WC predicts that GaAl4PSb4(100) surface [Imm2, No. 44] (t_film = 8.5 Å) has a theoretical smallest valence-to-conduction band gap at the same k-point of 0.949 eV.
hybrid DFT (HSE06) gives the (100) surface of SrRhCoSi2 [I-4m2] (6.0 Å film) (remark: doubtful) an electronic density of states near the Fermi level (within about 0.2 eV) of 0.422 states/eV per atom.
MS-PBEl gives a neutral Au-on-Zn antisite defect (Au_Zn) in Y2AuZn [P4/mmm, No. 123] (supercell size: 32 atoms) an electronic density of states near the Fermi level (within about 0.4 eV) of 0.622 states/eV per atom.
PBEsol+DMFT gives Ni5AsTe2 [Fmmm] a maximum PM-phase persistent d-shell moment of 0.092 μB, a largest equal-time local magnetic moment of any d shell of 0.991 μB and a quasiparticle mass renormalization of 1.390.
DFT (r2SCAN) predicts that Fe6Co(001) surface [I4/mmm, No. 139] (t_film = 9.8 Å) has a surface energy σ of 2.4 J/m².
HISS predicts that potassium permanganate(001) surface [Pnma, No. 62] (t_film = 7.4 Å) has a conduction band minimum below the vacuum level of 5.3 eV.
HSE12s gives a neutral Au-on-Ca antisite defect (Au_Ca) in Ca2AuGa [P4/mmm, No. 123] (supercell size: 32 atoms) an electronic density of states near the Fermi level (within about 0.4 eV) of 0.441 states/eV per atom.
DFT (r2SCAN) predicts that WPt2(001) surface [Cmcm, No. 63] (t_film = 6.8 Å) has a work function φ of 5.3 eV.
TASK predicts that the (100) surface of IrB [Cmcm] (6.0 Å film) has a work function φ of 4.6 eV.
DFT-LDA predicts that Fe4CoAl2(0001) surface [R-3m, No. 166] (t_film = 17.3 Å) has a net magnetic moment μ of 1.1 μ_B/atom.
DFT-LDA predicts that ZrNH(110) surface [F-43m, No. 216] (t_film = 8.8 Å) has a theoretical bandgap energy of 1.3 eV.
DFT (r2SCAN) gives NiCu2Al(11-20) surface [R3m, No. 160] (t_film = 5.2 Å) a surface energy σ of 1.7 J/m².